AlGa₂Ca (space group No. 62)
functional: r2SCAN meta-GGA
g(EF): 0.26 per eV per atom

Rb2Pd4U6Se17 (space group P4/mnc)
functional: r2SCAN+rVV10
volume: 26.3 Å³ per atom

K6AuH2F3 (space group C2/m)
functional: r2SCAN+SOC
r2SCAN+SOC band gap: 2.93 eV

Au₂AgPS₄ (space group No. 23)
functional: r2SCAN+rVV10
computed lowest direct bandgap: 1.56 eV
bandgap calculated with spin–orbit coupling (SOC): 1.30 eV

YSbSe3 (space group R-3)
functional: r2SCAN+SOC
hole-band spin splitting: 0.00 meV
α (VB spin splitting): 0.00 eV Å
CB spin splitting: 0.00 meV
spin-splitting strength α in the conduction band: 0.00 eV Å

FePaAsN (space group No. 129)
functional: r2SCAN meta-GGA
Pa 6d PDOS at EF (states/eV/Pa atom): 0.11
Pa 5f PDOS at EF (states/eV/Pa atom): 0.36
Fe 3d PDOS at EF (states/eV/Fe atom): 0.28
As 4s PDOS at EF (states/eV/As atom): 0.001
As 4p PDOS at EF (states/eV/As atom): 0.034
N 2p PDOS at EF (states/eV/N atom): 0.009

Sn₂Mg₅Si₂ (space group No. 64)
functional: r2SCAN meta-GGA
g(EF): 0.16 per eV per atom

NiRh2Ir (space group P4mm)
functional: r2SCAN meta-GGA
electric field gradient Vzz at Ni: 2.20 ×10²¹ V/m²
EFG asymmetry parameter η at the Ni site: 0.00
unsigned quadrupole coupling constant (QCC) of Ni: 8.62 MHz
highest ν_NQR(Ni): 4.31 MHz